{"formula": "ordered In0.5Al0.5S", "sg": "P21/c, #14", "case": "H interstitial", "xc": "the study of a defect (r²SCAN+rVV10, against HSE06's band edges)", "energy of formation of the defect with the Fermi energy at the gap centre, in the growth limit that favours it [eV]": 1.43}
{"formula": "K3Br2Cl", "sg": "I4/mmm", "case": "interstitial H", "xc": "the study of a defect (r²SCAN, against HSE06's band edges)", "energy of formation of the defect with the Fermi energy at the gap centre, in the growth limit that favours it [eV]": 2.31}
{"formula": "MgBe2N2", "sg": "Pnma, #62", "case": "C replacing N", "xc": "the study of a defect (r²SCAN+rVV10, against HSE06's band edges)", "energy of formation of the defect with the Fermi energy at the gap centre, in the growth limit that favours it [eV]": 0.45}
{"formula": "spinel zinc thioaluminate", "case": "Mg replacing Al", "xc": "the study of a defect (r²SCAN, against HSE06's band edges, with one trapped carrier's self-interaction removed)", "energy of formation of the defect with the Fermi energy at the gap centre, in the growth limit that favours it [eV]": 0.23}
{"formula": "chalcopyrite silver aluminum disulfide", "case": "P replacing S", "xc": "the study of a defect (r²SCAN, against HSE06's band edges)", "energy of formation of the defect with the Fermi energy at the gap centre, in the growth limit that favours it [eV]": 1.15}
{"formula": "boron arsenide", "sg": "R3m, #160", "case": "Be replacing B", "xc": "the study of a defect (r²SCAN, against HSE06's band edges)", "energy of formation of the defect with the Fermi energy at the gap centre, in the growth limit that favours it [eV]": 0.20}
{"formula": "SrAl2Se4", "sg": "Cccm, #66", "case": "Be replacing Al", "xc": "the study of a defect (r²SCAN+rVV10, against HSE06's band edges, with one trapped carrier's self-interaction removed)", "energy of formation of the defect with the Fermi energy at the gap centre, in the growth limit that favours it [eV]": 0.07}
{"formula": "zinc hexafluorostannate", "sg": "Pn-3, #201", "case": "Mn replacing Zn", "xc": "the study of a defect (r²SCAN, against HSE06's band edges)", "energy of formation of the defect with the Fermi energy at the gap centre, in the growth limit that favours it [eV]": -0.19}
{"formula": "YAgTe2", "sg": "P-421m", "case": "interstitial H", "xc": "the study of a defect (r²SCAN+rVV10, against HSE06's band edges)", "energy of formation of the defect with the Fermi energy at the gap centre, in the growth limit that favours it [eV]": 1.93}
{"formula": "BaMg2Sb2", "sg": "Pnma, #62", "case": "H interstitial", "xc": "the study of a defect (r²SCAN, against HSE06's band edges)", "energy of formation of the defect with the Fermi energy at the gap centre, in the growth limit that favours it [eV]": 1.31}
{"formula": "YBiCl6", "sg": "R-3", "case": "Ca on Y's site", "xc": "the study of a defect (r²SCAN+rVV10, against HSE06's band edges, with one trapped carrier's self-interaction removed)", "energy of formation of the defect with the Fermi energy at the gap centre, in the growth limit that favours it [eV]": 0.11}
{"formula": "barium azide", "sg": "P21/m, #11", "case": "H interstitial", "xc": "the study of a defect (r²SCAN, against HSE06's band edges)", "energy of formation of the defect with the Fermi energy at the gap centre, in the growth limit that favours it [eV]": 1.62, "E_f(H_i⁺, EF = E_VBM) [eV]": -0.53}